First-principles data

When the (11-20) surface of YAlO3 [R-3c] (7.9 Å film) is calculated with WC, the electron affinity χ is 2.33 eV.
We ran r²SCAN on the (110) surface of PbSn4Se5 [I4/mmm] (9.0 Å film) and found that its electron affinity χ is 3.71 eV.
We ran HSE06@PBE on the (11-20) Al3Sb2As surface [P3m1, No. 156] (t_film = 8.6 Å) and found that its electron affinity χ is 3.88 eV.
We ran GGA-PBEsol on the (10-10) wurtzite CdS surface [P63mc, No. 186] (t_film = 7.2 Å) and found that its electron affinity χ is 4.35 eV. Experiment gives CdS (P63mc) an electron affinity of 4.5 eV.
When the (010) ordered Al0.5Ga0.5As surface [Cm, No. 8] (t_film = 9.9 Å) is calculated with r²SCAN, the electron affinity χ is 3.84 eV.
When the (11-20) ordered In0.5Al0.5Sb surface [R3m, No. 160] (t_film = 11.1 Å) is calculated with DFT-LDA, the electron affinity χ is 4.39 eV.
We ran PBEsol+D3(BJ) on the (11-20) Ga2NP surface [P3m1, No. 156] (t_film = 7.0 Å) and found that its electron affinity χ is 4.23 eV.
We ran HSE03 on the (11-20) ScInAlN3 surface [P3m1, No. 156] (t_film = 9.4 Å) and found that its electron affinity χ is 3.57 eV.
We ran GGA-PBE on the (100) t-ZrO2 surface (t_film = 9.0 Å) and found that its electron affinity χ is 2.03 eV. In the lab, ZrO2 (phase not stated) shows an electron affinity of 2.4 eV.
We ran PBE+D3 on a sheet of Li2TeO3 [C2/c, No. 15] (1-layer slab) and found that its electron affinity χ is 1.50 eV.
When the (11-20) NaMoSO surface [R3m, No. 160] (t_film = 6.1 Å) is calculated with GGA-PBEsol, the electron affinity χ is 3.11 eV.
When the (110) zinc-blende CdTe surface [F-43m, No. 216] (t_film = 11.3 Å) is calculated with HSE06@PBE, the electron affinity χ is 3.50 eV. In experiments on CdTe (F-43m), the electron affinity is 4.28 eV (p-type).
We ran HSE06@PBE on the (110) SnGeSeTe surface [P4mm, No. 99] (t_film = 8.9 Å) (remark: doubtful: the step to a band edge, which was taken from another method's bands, may not hold here) and found that its electron affinity χ is 3.74 eV.
We ran GGA-PBEsol on the (11-20) surface of GaAlPSb [P3m1] (6.1 Å film) and found that its electron affinity χ is 4.68 eV.
When a (0001) film of Al2O3 (~13 Å thick, outermost Al replaced by Ga) is calculated with GGA-PBEsol, the electron affinity χ is 2.34 eV.
We ran GGA-PBEsol on the (010) ordered Ge0.5Si0.5O2 surface [Pc, No. 7] (t_film = 5.1 Å) and found that its electron affinity χ is 4.04 eV.
When a sheet of α-SnO (5 layers thick) is calculated with PBEsol+D3, the electron affinity χ is 4.12 eV. Measurements on SnO (P4/nmm) find an electron affinity of 3.8 eV (printed film about 4 nm thick, UPS).
When the (10-10) hexagonal ZnSe surface (t_film = 10.5 Å) is calculated with GGA-PBE, the electron affinity χ is 4.04 eV. Measurements on ZnSe (F-43m) find an electron affinity of 4.09 eV (approximate value).
When a sheet of gamma-GaSe [R3m] (1 layer) is calculated with r2SCAN+D3(BJ), the electron affinity χ is 3.50 eV. In experiments on GaSe (phase not stated), the electron affinity is 3.35 eV.
We ran HSEsol on the (11-20) surface of CuYOS [R3m] (5.7 Å film) and found that its electron affinity χ is 2.11 eV.
When the (001) NaLuO2 surface [I41/amd, No. 141] (t_film = 5.0 Å) is calculated with vdW-DF-C09, the electron affinity χ is 1.34 eV.
We ran PBE+D3 on a sheet of Cd2SbPS6 [Cm, No. 8] (1-layer slab) (remark: doubtful) and found that its electron affinity χ is 4.92 eV.
When the (11-20) ordered CdS0.5Se0.5 surface [P3m1, No. 156] (t_film = 6.4 Å) is calculated with GGA-PBE, the electron affinity χ is 4.11 eV.
We ran PBE+D3(BJ) on a sheet of WMoS2Se2 [Pm, No. 6] (1-layer slab) and found that its electron affinity χ is 3.73 eV.
We ran PBE+D3(BJ) on a sheet of 1T-HfSe2 [P-3m1] (2 layers) and found that its electron affinity χ is 5.02 eV.
When a sheet of PtS2 [P-3m1, No. 164] (1-layer slab) is calculated with HSE, the electron affinity χ is 4.37 eV.
When a sheet of BN [P-6m2] (3 layers) is calculated with revPBE, the electron affinity χ is 1.18 eV. Measurements on BN (cubic, F-43m) find an electron affinity of -0.3 eV.
We ran DFT-LDA on the (100) AlTaO4 surface [C2/m, No. 12] (t_film = 11.6 Å) and found that its electron affinity χ is 4.04 eV.
When the (110) surface of NaLaO2 [I41/amd] (8.5 Å film) is calculated with PBE+rVV10L, the electron affinity χ is 1.82 eV.
When the (11-20) surface of MgO2 [R-3m] (7.9 Å film) is calculated with r²SCAN, the electron affinity χ is 1.89 eV.
When the (110) surface of pyrite-type ZnSe2 [Pa-3] (8.8 Å film) is calculated with HSE06@PBE, the electron affinity χ is 3.94 eV.
When the (100) PbFCl-type BaFCl surface (t_film = 8.9 Å) is calculated with HSE06@PBE, the electron affinity χ is 1.04 eV.